Formula; Case; Theory; Remark; ⁷¹Ga QCC (C_Q) [MHz]
a-InGaZnO₄; "Ga atom (bonded to 4 O; 3.35 Å from the defect) at an O vacancy (charge +2; the missing O was bonded to 2 In and 1 Zn; nearest metals In at 1.9 Å, In at 2.3 Å, Zn at 2.4 Å, Ga at 3.4 Å and Ga at 3.5 Å)"; HSE06 on r2SCAN geometries; "such values missed their lab check; a learned potential made the glass; includes a lasting rearrangement of the glass"; -18.9